[HSE06 hybrid DFT] LuO6ScY2 (010) surface in No. 14, t_film = 5.5 Å: calculated energy band gap = 4.42 eV
[SevenNet-0 (machine-learned potential)] HfN (10-10) surface in No. 194, t_film = 10.8 Å: surface formation energy = 1.94 J/m2
[MS2] P2Ti2W in No. 127 (remark: doubtful: it includes the strain energy of another functional's geometry): formation energy from the elements = -0.84 eV/atom
[r2SCAN meta-GGA] 2H-YCuO2 in P63/mmc, Ta substituting for Y, 25% Ta: calculated maximum bandgap in the neighbourhood of the Fermi energy = 0.471 eV, calculated electronic gap between occupied and empty levels = 0.084 eV [measured: undoped YCuO2 (phase not stated): optical gap = 3.5 eV]
[r2SCAN meta-GGA] Sn2CdTe3 in Fmmm: mass per unit volume = 6.566 g/cm³, ⟨d_NN⟩ = 3.062 angstrom, average nearest-neighbor distance around Te (CN = 6) = 3.138 angstrom
[r2SCAN+SOC] CuPPt5 in No. 123, neutral Cu-on-Pt antisite defect (CuPt) (11-fold site), supercell of 28 atoms: N(E) within ~0.4 eV of E_F = 0.659 states/eV per atom
[r2SCAN meta-GGA] Ge2HfNbNi in No. 12: formation energy from the elements = -0.62 eV/atom
[r2SCAN meta-GGA] CrRhPt14 in P4/mmm, neutral Pt vacancy (site 3 of 5), 32-atom cell: N(E) within ~0.4 eV of E_F = 1.273 states/eV per atom, spin polarization near the Fermi level = 16.16 %, maximum local spin moment = 3.186 Bohr magnetons
[LAK] GaPt2SbTi2 in No. 122: directionally averaged hole effective mass (harmonic mean) = 0.773 m_0
[HSE06 hybrid DFT] α-cristobalite O2Si (001) surface in No. 92, t_film = 7.0 Å: ⟨d_NN⟩ = 1.570 angstrom, height difference between the highest and lowest nuclei in the film = 6.216 angstrom, smallest interatomic separation = 1.508 angstrom
[DFT-LDA] IRhSe in No. 11, ultrathin sheet, 1 layer thick: formation energy from the elements = -0.47 eV/atom
[r2SCAN meta-GGA] CsEuS2 (11-20) surface in No. 166, t_film = 8.3 Å: electron affinity = 4.05 eV
[r2SCAN meta-GGA] AsFrSn (10-10) surface in No. 186, t_film = 3.7 Å: ⟨d_NN⟩ = 2.931 angstrom, height difference between the highest and lowest nuclei in the film = 3.205 angstrom, smallest interatomic separation = 2.631 angstrom
[r2SCAN meta-GGA] Cu2AlGaO4 in Imm2: mixing energy relative to CuAlO2 and CuGaO2 in the P63/mmc structure = 8.991 meV per atom
[r2SCAN meta-GGA] AlGa2Ru3, (010) surface slab, ~13 Å thick ({110} of the parent cubic lattice): electron work function = 4.69 eV
[HISS] Cu2GeSnY2 (11-20) surface in No. 156, t_film = 8.7 Å: electron work function = 3.62 eV